CuNa<sub>2</sub>F<sub>4</sub> (P2<sub>1</sub>/c, No. 14); PBE+U (remark: doubtful); m<sub>h</sub>* (harmonic average over directions): 3.828 mₑ
NaAuTe<sub>4</sub> (P2/c, No. 13); DFT (PBEsol) (remark: doubtful: the gap is so narrow that the bands may be inverted); m<sub>h</sub>* (harmonic average over directions): 0.304 mₑ
ZnCd<sub>3</sub>Te<sub>4</sub> (P3m1, No. 156); DFT (PBEsol); m<sub>h</sub>* (harmonic average over directions): 0.173 mₑ
ScYAl2O6 (I-42m); DFT (LDA); m<sub>h</sub>* (harmonic average over directions): 1.032 mₑ